We ran PBEsol on alpha-gallium nitride (-2% uniaxial strain parallel to [11̄00]) and found that its mean ε_trans is 0.501 %. When an atomically thin sheet of BiSbSe₃ is calculated with LDA (remark: doubtful), the electron affinity is 5.2 eV. We ran PBE on monoclinic PtAg₃ [P2/m, No. 10] (with the lattice vectors of PtCu₃) and found that its electronic density of states near the Fermi level (within about 0.2 eV) is 0.281 states/eV per atom and its average Fermi velocity is 9.020 10⁵ m/s. We ran LAK on Pb2HfSnO6 [Amm2] and found that its conduction-band effective mass is 0.34 m_e.